First-principles data

* uncovered Ru(0001) compared with a SiOCH surrogate, methylated amorphous SiO2 carrying 2.8 Si-bound CH3 and 1.4 OH per nm², initial uptake of tricarbonyl(trimethylenemethane)ruthenium after the inhibitor pentanenitrile (100 Pa; a layer with a one-molecule gap in each cell wherever it stays), precursor pressure of 10 Pa: transition-state theory on rev-vdW-DF2//r2SCAN+rVV10 (no better than guessing on published processes) (remark: this method missed its lab check on sticking probabilities; first steps on ideal surfaces, not a film's selectivity; one patch of a glass that a learned potential made; the limits are for a further step that takes 1 s or no time; the slab may have a lower form; this approach missed its lab check on selectivity; uptake on Ru(0001) may be too high; uptake on SiOCH may be too low) lower limit of log10 of the uptake rate on Ru(0001) over that on SiOCH (250 °C) 9.9, lower limit of log10 of the uptake rate on Ru(0001) over that on SiOCH (350 °C) 9.0, upper limit of log10 of the uptake rate on Ru(0001) over that on SiOCH (250 °C) 12.3, upper limit of log10 of the uptake rate on Ru(0001) over that on SiOCH (350 °C) 13.1